Simulation summary

Rb2AsCl3F2 (P-1, #2) by r2SCAN+rVV10 -> Rb 4p electron count per atom (filled states) 6.0, occupied Rb 4p band center relative to the valence band maximum -9.21 eV, As 4s electron count per atom (filled states) 1.7, occupied As 4s band center relative to the valence band maximum -8.19 eV, As 4p electron count per atom (filled states) 1.5, occupied As 4p band center relative to the valence band maximum -4.77 eV
Ti2Ta4C3Sb3 (C2/c, #15) by r²SCAN -> Ti 3d electron count per atom (filled states) 2.9, occupied Ti 3d band center relative to the Fermi level -2.75 eV, Ta 5d electron count per atom (filled states) 4.0, occupied Ta 5d band center relative to the Fermi level -3.67 eV, C 2p electron count per atom (filled states) 3.3, occupied C 2p band center relative to the Fermi level -4.67 eV
Rb2CdP2S6 (P21/c, #14) by r2SCAN+rVV10 -> Rb 4p electron count per atom (filled states) 6.0, occupied Rb 4p band center relative to the valence band maximum -9.96 eV, Cd 4d electron count per atom (filled states) 10, occupied Cd 4d band center relative to the valence band maximum -7.59 eV, P 3p electron count per atom (filled states) 2.9, S 3p electron count per atom (filled states) 4.8
yttrium nickel germanide (YNi5Ge2) (Immm, #71) by r²SCAN -> Y 4d electron count per atom (filled states) 2.2, occupied Y 4d band center relative to the Fermi level -2.78 eV, Ni 3d electron count per atom (filled states) 8.9, occupied Ni 3d band center relative to the Fermi level -2.07 eV, Ge 4s electron count per atom (filled states) 1.4, occupied Ge 4s band center relative to the Fermi level -9.76 eV
Ni2ZrGa (P63/mmc) by r²SCAN -> Ni 3d electron count per atom (filled states) 8.8, occupied Ni 3d band center relative to the Fermi level -2.06 eV, Zr 4d electron count per atom (filled states) 3.1, occupied Zr 4d band center relative to the Fermi level -2.40 eV, Ga 4s electron count per atom (filled states) 1.2, occupied Ga 4s band center relative to the Fermi level -7.23 eV
iridium copper boride (Ir2CuB2) (I4/mmm, #139) by r²SCAN -> Ir 5d electron count per atom (filled states) 7.8, occupied Ir 5d band center relative to the Fermi level -3.81 eV, Cu 3d electron count per atom (filled states) 9.7, occupied Cu 3d band center relative to the Fermi level -2.58 eV, B 2p electron count per atom (filled states) 2.4, occupied B 2p band center relative to the Fermi level -5.84 eV
calcium tin selenide (CaSnSe2) (P4/nmm, #129) by r2SCAN+rVV10 -> Sn 5s electron count per atom (filled states) 1.9, occupied Sn 5s band center relative to the valence band maximum -6.27 eV, Sn 5p electron count per atom (filled states) 1.7, Se 4p electron count per atom (filled states) 5.0, occupied Se 4p band center relative to the valence band maximum -3.35 eV
barium bismuth fluoride (BaBiF5) (C2/c, #15) by r²SCAN -> Ba 5p electron count per atom (filled states) 5.9, occupied Ba 5p band center relative to the valence band maximum -9.80 eV, Bi 6s electron count per atom (filled states) 1.9, occupied Bi 6s band center relative to the valence band maximum -7.19 eV, Bi 6p electron count per atom (filled states) 1.0, occupied Bi 6p band center relative to the valence band maximum -4.12 eV
iron zinc germanide (FeZnGe) (Pmmm, #47) by r²SCAN -> Ge 4p electron count per atom (filled states) 3.2, occupied Ge 4p band center relative to the Fermi level -3.77 eV
LaRhIr intermetallic (Imma, #74) by r²SCAN -> La 5d electron count per atom (filled states) 2.2, occupied La 5d band center relative to the Fermi level -2.86 eV, La 4f electron count per atom (filled states) 0.3, occupied La 4f band center relative to the Fermi level -1.91 eV, Rh 4d electron count per atom (filled states) 8.2, occupied Rh 4d band center relative to the Fermi level -2.40 eV
SbS6IF6 (P2/c, #13) by r2SCAN+rVV10 -> Sb 5s electron count per atom (filled states) 0.6, occupied Sb 5s band center relative to the valence band maximum -9.19 eV, Sb 5p electron count per atom (filled states) 0.8, occupied Sb 5p band center relative to the valence band maximum -6.00 eV, S 3p electron count per atom (filled states) 3.7, occupied S 3p band center relative to the valence band maximum -3.40 eV
calcium palladium zinc silicide (Ca2Pd4ZnSi3) (P-4m2, #115) by r²SCAN -> Pd 4d electron count per atom (filled states) 9.4, occupied Pd 4d band center relative to the Fermi level -3.92 eV, Zn 3d electron count per atom (filled states) 10, occupied Zn 3d band center relative to the Fermi level -7.56 eV, Si 3p electron count per atom (filled states) 3.2, occupied Si 3p band center relative to the Fermi level -3.25 eV
strontium gallium sulfide (SrGa2S4) (Fddd, #70) by r²SCAN -> Ga 4s electron count per atom (filled states) 0.9, occupied Ga 4s band center relative to the valence band maximum -7.04 eV, Ga 4p electron count per atom (filled states) 1.7, S 3p electron count per atom (filled states) 4.8, occupied S 3p band center relative to the valence band maximum -1.81 eV
C11H11BrS3Si (P-1) by r2SCAN+rVV10 -> Si 3p electron count per atom (filled states) 1.9, C 2p electron count per atom (filled states) 3.2, H 1s electron count per atom (filled states) 0.6, occupied H 1s band center relative to the valence band maximum -4.90 eV, S 3p electron count per atom (filled states) 3.9, occupied S 3p band center relative to the valence band maximum -4.02 eV
Cu(AsF6)F (Imma, #74) by r²SCAN -> Cu 3d electron count per atom (filled states) 9.1, occupied Cu 3d band center relative to the valence band maximum -1.70 eV, As 4s electron count per atom (filled states) 0.6, occupied As 4s band center relative to the valence band maximum -10.63 eV, As 4p electron count per atom (filled states) 0.9, occupied As 4p band center relative to the valence band maximum -6.86 eV
Ni5AuZn6 intermetallic (Cmmm, #65) by r²SCAN -> Ni 3d electron count per atom (filled states) 9.1, occupied Ni 3d band center relative to the Fermi level -1.74 eV, Au 5d electron count per atom (filled states) 9.7, occupied Au 5d band center relative to the Fermi level -5.65 eV, Zn 3d electron count per atom (filled states) 10, occupied Zn 3d band center relative to the Fermi level -7.56 eV